Computed values

r²SCAN+rVV10 predicts that Li4Pa3Se8 (R-3m) has a calculated bandgap of 0.65 eV.
r2SCAN meta-GGA predicts that HfPd3 (Pm-3m) has an imaginary part of the dielectric constant due to interband transitions at 0.5 eV of 0.03, an imaginary part of the dielectric constant due to interband transitions at 0.75 eV of 0.52, an imaginary part of the dielectric constant due to interband transitions at 1 eV of 6.2, an imaginary part of the dielectric constant due to interband transitions at 1.25 eV of 11, an imaginary part of the dielectric constant due to interband transitions at 1.5 eV of 14 and an imaginary part of the dielectric constant due to interband transitions at 2 eV of 28.
r2SCAN meta-GGA predicts that LuAlO3 (Cmcm) has a volume per atom of 12.1 Å3/atom.
r2SCAN meta-GGA predicts that Ti5Si4 (P41212) has a volume per atom of 15.1 Å3/atom.